formula, space group, case, method, remark, result
ordered InP0.75As0.25, "R3m, No. 160", "point defect Ge_As, 1-in-4 replacement", revPBE+D3(BJ), "doubtful: the moment doesn't fit the electron count, so bands are partly filled on this k-mesh", net spin moment of the cell 0.559 μB; largest spin moment on one atom 0.106 μB
Ba2SnTiO6, Fm-3m, "neutral Ba vacancy, 30-atom cell", PBE, "doubtful: the moment doesn't fit the electron count, so bands are partly filled on this k-mesh", net spin moment of the cell 1.048 μB; largest spin moment on one atom 0.062 μB
rutile ZnF2, P42/mnm, "neutral F interstitial, 24-atom cell", PBEsol, -, net spin moment of the cell 1 μB; largest spin moment on one atom 0.432 μB
CsK5Cl6, C2/m, "Te substituting for Cl (next to 6 K), 16.7% Te", mBJ, doubtful, net spin moment of the cell 1 μB; largest spin moment on one atom 0.558 μB
ordered Sc0.5In0.5N, "P4/mmm, No. 123", "neutral point defect Va_Sc, 32-site supercell", PBEsol, "doubtful: the moment doesn't fit the electron count, so bands are partly filled on this k-mesh", net spin moment of the cell 1.797 μB; largest spin moment on one atom 0.146 μB
F3GeTl, -, "point defect Pb_Tl in a sheet, 1-in-4 replacement", PBEsol, -, net spin moment of the cell 1 μB; largest spin moment on one atom 0.163 μB
cubic STO, -, "neutral point defect Va_Ti, 40-site supercell", PBEsol, "doubtful: the moment doesn't fit the electron count, so bands are partly filled on this k-mesh", net spin moment of the cell 3.333 μB; largest spin moment on one atom 0.371 μB
Sc2GaAlS6, R3, "neutral Sc vacancy (site 2 of 2), 30-atom cell", PBEsol, "doubtful: the moment doesn't fit the electron count, so bands are partly filled on this k-mesh", net spin moment of the cell 1.881 μB; largest spin moment on one atom 0.189 μB
chalcopyrite AgGaS2, I-42d, "neutral Ag vacancy, 32-atom cell", PBE, doubtful, net spin moment of the cell 0.041 μB; largest spin moment on one atom 0.003 μB
ordered Ga0.5Al0.5As, "P3m1, No. 156", "neutral point defect Va_As (site 2 of 6), 36-site supercell", r2SCAN, doubtful, net spin moment of the cell 1 μB; largest spin moment on one atom 0.081 μB
rutile-type calcium bromide, "P4_2/mnm, No. 136", "neutral point defect Va_Br, 24-site supercell", PBE, doubtful, net spin moment of the cell 0.000 μB; largest spin moment on one atom 0.000 μB
CuLiNa2Se2, "P-6m2, No. 187", "point defect Cl_Se (next to 3 Li), 12.5% Cl-doped", r2SCAN+rVV10, doubtful, net spin moment of the cell 0.185 μB; largest spin moment on one atom 0.009 μB
LaScSi2O7, C2, "N substituting for O (site 3 of 4), 14.3% N", r2SCAN, -, net spin moment of the cell 1 μB
aluminum selenide, "R3, No. 146", "point defect As_Se (site 2 of 4), 1-in-24 replacement", RPBE, -, net spin moment of the cell 1 μB; largest spin moment on one atom 0.053 μB
Co4NbTi, "F-43m, No. 216", "point defect Ru_Co, 1-in-16 replacement", r2SCAN+rVV10, doubtful, net spin moment of the cell 20.22 μB
Al2As3In4Sb3, "P1, No. 1", "neutral point defect Va_As (site 2 of 3), 24-site supercell", PBE+D3(BJ), doubtful, net spin moment of the cell 0.002 μB; largest spin moment on one atom 0.000 μB
β-silicon nitride, "P6_3/m, No. 176", "point defect Al_Si, 16.7% Al-doped", RPBE, "doubtful: the moment doesn't fit the electron count, so bands are partly filled on this k-mesh", net spin moment of the cell 0.523 μB; largest spin moment on one atom 0.158 μB
ordered In0.5Al1.5O3, "R3, No. 146", "point defect N_O (4-fold site), 16.7% N-doped", LDA, -, net spin moment of the cell 1 μB; largest spin moment on one atom 0.628 μB
clausthalite (lead selenide), -, "point defect Bi_Pb, 12.5% Bi-doped", rVV10, doubtful, net spin moment of the cell 0.124 μB; largest spin moment on one atom 0.040 μB
sapphire (aluminum oxide), -, "point defect N_O, 1-in-24 replacement", PBE, -, net spin moment of the cell 1 μB; largest spin moment on one atom 0.646 μB
Sn4S7Se, P3m1, "P substituting for S (site 3 of 7), 1 in 21", rev-vdW-DF2, -, net spin moment of the cell 1 μB; largest spin moment on one atom 0.228 μB
alpha-O8P2Sr3, -, "point defect F_O (2-fold site), 12.5% F-doped", rVV10, -, net spin moment of the cell 1 μB; largest spin moment on one atom 0.276 μB
GeN4Si2, "R3m, No. 160", "point defect C_N (site 4 of 4), 1-in-16 replacement", mBJ, -, net spin moment of the cell 1 μB; largest spin moment on one atom 0.389 μB
GeSi3O8, C2, "neutral F interstitial, 24-atom cell", PBEsol, -, net spin moment of the cell 1 μB; largest spin moment on one atom 0.284 μB
copper chromium disulfide, "R3m, No. 160", "neutral point defect Cu_Cr, 28-site supercell", revPBE, -, net spin moment of the cell 16.05 μB; largest spin moment on one atom 2.832 μB
AlAs3Ba3, "Cmce, No. 64", "neutral point defect Va_As (next to 1 Al), 28-site supercell", PBEsol+D3, "doubtful: the moment doesn't fit the electron count, so bands are partly filled on this k-mesh", net spin moment of the cell 0.529 μB; largest spin moment on one atom 0.126 μB
ordered Si0.5Ge0.5O2, "P-4m2, No. 115", "neutral point defect Va_Si, 24-site supercell", rev-vdW-DF2, -, net spin moment of the cell 4 μB; largest spin moment on one atom 0.771 μB
brownmillerite Sr2In2O5, Ima2, "P substituting for O (site 3 of 3), 10% P", PBEsol+D3(BJ), -, net spin moment of the cell 0.995 μB; largest spin moment on one atom 0.535 μB
BC8 carbon, -, "point defect Al_C, 1-in-32 replacement", SCAN, -, net spin moment of the cell 1 μB; largest spin moment on one atom 0.224 μB
silicon diselenide, "Ibam, No. 72", "point defect Cl_Se, 4.17% Cl-doped", PBE, doubtful: the cell may not be fully relaxed, net spin moment of the cell 0.330 μB; largest spin moment on one atom 0.042 μB
CsAlO2, Fd-3m, "neutral Cs vacancy, 32-atom cell", LDA, doubtful, net spin moment of the cell 0.127 μB; largest spin moment on one atom 0.011 μB
HfSnS4, P-3m1, "neutral Hf vacancy, 24-atom cell", PBE+D3(BJ), "doubtful: the moment doesn't fit the electron count, so bands are partly filled on this k-mesh", net spin moment of the cell 1.875 μB; largest spin moment on one atom 0.275 μB